Simulation summary

At the B3LYP-D4/C-PCM with no outer waters level, the aqueous [Ru(C8H5O4)(OH)(H2O)4]⁺ ion (octahedral, doublet, ligand bound by 1 carboxyl O, protonated at carboxyl O; ligand, in any protonation state: phthalate) shows a bond length r(O-H) at the H bearing the most positive charge of 0.973 Å, a ZPE of 619.8 kJ mol⁻¹ and a CN_Ru of 6.

At the B3LYP-D4/C-PCM with no outer waters level, aqueous [Mn(NH3)4(H2O)2]³⁺ (octahedral, quintet) shows a bond length r(O-H) at the H bearing the most positive charge of 0.971 Å, a ZPE of 537.0 kJ mol⁻¹ and a CN_Mn of 6.

According to B3LYP-D4/C-PCM with no outer waters, the aqueous species CeF5(OH)³⁻ (octahedral coordination, spin doublet) has a bond length r(O-H) at the H bearing the most positive charge of 0.967 Å, a ZPE of 39.4 kJ mol⁻¹ and a CN_Ce of 6.

At the B3LYP-D4/C-PCM with no outer waters level, [Hf(NH3)(OH)4(H2O)] in water (singlet with a distorted octahedral ligand arrangement) shows a bond length r(O-H) at the H bearing the most positive charge of 0.971 Å, a ZPE of 286.5 kJ mol⁻¹ and a CN_Hf of 6.

According to B3LYP-D4/C-PCM with no outer waters, the aqueous species Ge(H3SiO4)(OH)4⁻ (trigonal bipyramidal, singlet, ligand bound by 1 O, protonated at O ×3; ligand, in any protonation state: silicate) has a bond length r(O-H) at the H bearing the most positive charge of 0.968 Å, a ZPE of 271.5 kJ mol⁻¹ and a CN_Ge of 5.

At the B3LYP-D4/C-PCM with no outer waters level, the aqueous species Ir(OH)5(H2O)⁻ (octahedral coordination, spin doublet) shows a bond length r(O-H) at the H bearing the most positive charge of 0.974 Å, a ZPE of 241.7 kJ mol⁻¹ and a CN_Ir of 6.

According to B3LYP-D4/C-PCM with no outer waters, [In(NH3)(OH)(H2O)4]²⁺(aq) (singlet with an octahedral ligand arrangement) has a bond length r(O-H) at the H bearing the most positive charge of 0.973 Å, a ZPE of 390.8 kJ mol⁻¹ and a CN_In of 6.

According to B3LYP-D4/C-PCM with no outer waters, the aqueous [MgF(H2O)5]⁺ ion (singlet with an octahedral ligand arrangement) has a bond length r(O-H) at the H bearing the most positive charge of 0.970 Å, a ZPE of 321.0 kJ mol⁻¹ and a CN_Mg of 6.

At the B3LYP-D4/C-PCM with no outer waters level, [CrF2(OH)3(H2O)]²⁻(aq) (quartet state, octahedral geometry) shows a bond length r(O-H) at the H bearing the most positive charge of 0.971 Å, a ZPE of 171.0 kJ mol⁻¹ and a CN_Cr of 6.

At the B3LYP-D4/C-PCM with no outer waters level, the aqueous [Co(O2)(H2O)5]⁺ ion (octahedral, quintet, ligand bound by 1 O; ligand, in any protonation state: peroxide) (remark: a ligand is largely a radical, so the oxidation state is only formal) shows a bond length r(O-H) at the H bearing the most positive charge of 0.971 Å, a ZPE of 335.4 kJ mol⁻¹ and a CN_Co of 6.

According to B3LYP-D4/C-PCM with no outer waters, aqueous [Ti(C2O4)(OH)3(H2O)]⁻ (distorted octahedral, singlet, ligand bound by 2 carboxyl O; ligand, in any protonation state: oxalate) has a bond length r(O-H) at the H bearing the most positive charge of 0.971 Å, a ZPE of 232.3 kJ mol⁻¹ and a CN_Ti of 6.

At the B3LYP-D4/C-PCM with no outer waters level, aqueous [In(C6H4O2)(OH)(H2O)3] (octahedral, singlet, ligand bound by 2 phenolic O; ligand, in any protonation state: catecholate) shows a bond length r(O-H) at the H bearing the most positive charge of 0.972 Å, a ZPE of 447.9 kJ mol⁻¹ and a CN_In of 6.

According to B3LYP-D4/C-PCM with no outer waters, [InBr(H2O)5]²⁺(aq) (singlet with an octahedral ligand arrangement) has a bond length r(O-H) at the H bearing the most positive charge of 0.974 Å, a ZPE of 327.6 kJ mol⁻¹ and a CN_In of 6.

According to B3LYP-D4/C-PCM with no outer waters, [ZrF(OH)3(H2O)2] in water (singlet with a distorted octahedral ligand arrangement) has a bond length r(O-H) at the H bearing the most positive charge of 0.971 Å, a ZPE of 224.6 kJ mol⁻¹ and a CN_Zr of 6.

At the B3LYP-D4/C-PCM with no outer waters level, aqueous [Ti(C4H3O6)(OH)3(H2O)]²⁻ (distorted octahedral, singlet, ligand bound by 1 alcohol O and 1 carboxyl O, protonated at alcohol O; ligand, in any protonation state: L-tartrate) shows a bond length r(O-H) at the H bearing the most positive charge of 0.969 Å, a ZPE of 377.7 kJ mol⁻¹ and a CN_Ti of 6.

According to B3LYP-D4/C-PCM with no outer waters, aqueous [Co(C4H13N3)(H2O)3]²⁺ (octahedral, quartet, ligand bound by 3 amine N; ligand, in any protonation state: diethylenetriamine) has a bond length r(O-H) at the H bearing the most positive charge of 0.971 Å, a ZPE of 694.5 kJ mol⁻¹ and a CN_Co of 6.

At the B3LYP-D4/C-PCM with no outer waters level, the aqueous [Zn(NO3)(H2O)5]⁺ ion (octahedral, singlet, ligand bound by 1 O; ligand, in any protonation state: nitrate) shows a bond length r(O-H) at the H bearing the most positive charge of 0.971 Å, a ZPE of 364.2 kJ mol⁻¹ and a CN_Zn of 6.

According to B3LYP-D4/C-PCM with no outer waters, [Sn(H2PO4)(OH)3(H2O)2] in water (octahedral, singlet, ligand bound by 1 phosphoryl O, protonated at phosphoryl O ×2; ligand, in any protonation state: phosphate) has a bond length r(O-H) at the H bearing the most positive charge of 0.974 Å, a ZPE of 338.0 kJ mol⁻¹ and a CN_Sn of 6.

According to B3LYP-D4/C-PCM with no outer waters, [Bi(C6H5N3)(OH)(H2O)6]²⁺(aq) (distorted dodecahedral, singlet, ligand bound by 1 ring N, protonated at ring N; ligand, in any protonation state: benzotriazole) has a bond length r(O-H) at the H bearing the most positive charge of 0.972 Å, a ZPE of 696.6 kJ mol⁻¹ and a CN_Bi of 8.

At the B3LYP-D4/C-PCM with no outer waters level, the aqueous species Mg(C6H5O7)(H2O)3⁻ (octahedral, singlet, ligand bound by 1 alcohol OH and 2 carboxyl O, protonated at coordinated alcohol O; ligand, in any protonation state: citrate) shows a bond length r(O-H) at the H bearing the most positive charge of 0.970 Å, a ZPE of 501.3 kJ mol⁻¹ and a CN_Mg of 6.

According to B3LYP-D4/C-PCM with no outer waters, [Pt(C2H3N3)(H2O)3]²⁺(aq) (square planar, singlet, ligand bound by 1 ring N, protonated at ring N; ligand, in any protonation state: 1,2,4-triazole) has a bond length r(O-H) at the H bearing the most positive charge of 0.976 Å, a ZPE of 368.8 kJ mol⁻¹ and a CN_Pt of 4.